Computed values

## monoclinic BaCaMg4P4 [P2/m, No. 10], constrained to the BaCaMg4As4 lattice
rSCAN results
theoretical Eg: 1.6 eV

## orthorhombic MoW2O9 [Cmmm, No. 65], [001] axis strained uniaxially by -1.5%
revPBE results
theoretical lowest direct band-gap energy E_dir: 0.942 eV

## orthorhombic NiTi2O5 [Cmcm, No. 63]
PBE+U results
mean atomic volume: 12 A^3/atom

## tetragonal Pb3Ti2SnO9 [P4/mmm, No. 123], pressure: 3 GPa
HSE06 results
theoretical Eg: 2.9 eV